crystal & symmetry & case & method & Mn–Te nearest-neighbour bond length for charge +2 [Å] & Mn–Te nearest-neighbour bond length for charge +1 [Å] \\
\hline
trigonal Te & P3$_{1}$21, trigonal & interstitial manganese ($\mathrm{Mn_{i}}$) & r²SCAN+rVV10 & 2.74 & 2.61 \\